Task: estimate the r2SCAN result for ZrPtIn [F-43m].
Answer: volume 22.0 Å³ per atom

Task: estimate the r2SCAN result for Be5Ge2Si3N10 [I-4].
Answer: volume 8.7 Å³ per atom